DFT results

(101)-oriented α-cristobalite SiO2 with 4.9 single surface silanol groups per square nanometer, etch step (*O)3Si(OCH3) + HF(g) → (*O)2SiF(OCH3) + *OH (HF breaking the Si-O back bond), 1.63 nm² surface cell by rev-vdW-DF2//r2SCAN+rVV10 (remark: r2SCAN+rVV10 missed its lab check on barriers) → energy barrier from the adsorbed reactants to the transition state 1.56 eV, barrier height relative to the separated reactants 0.85 eV, Ea,rev 0.49 eV
otherwise H-terminated Si(001)-(2×1), reaction SiHCl* → Si* + HCl(g) (elimination from an adsorbed fragment; the group's Cl leaves with one of its own H atoms) bridging neighbouring atoms of two dimers in one row (Si and Si), 2.36 nm² surface cell by RPBE//r2SCAN+rVV10 (remark: not checked against measurements; the reference surface relaxed to a lower form) → activation energy Ea 2.27 eV, reverse barrier height with respect to the products in their adsorbed state 0.43 eV